First-principles data

## nitrogen on the oxygen site with added hydrogen near the interface of a-Al₂O₃ on a-InGaZnO₄, 2.7 Å into the amorphous InGaZnO4 from interface 2
DFT-HSE06 results
remark: one site in one model; includes a wider rearrangement of the stack; an unsure charge correction; its depth differs with its charge; not checked against measurements
binding energy (positive if bound) relative to interstitial H 4.7 Å into the amorphous InGaZnO₄, Fermi level at the VBM of amorphous InGaZnO₄: -0.28 eV
binding energy (positive if bound) relative to interstitial H 4.7 Å into the amorphous InGaZnO₄, Fermi level at mid-gap of amorphous InGaZnO₄: -0.16 eV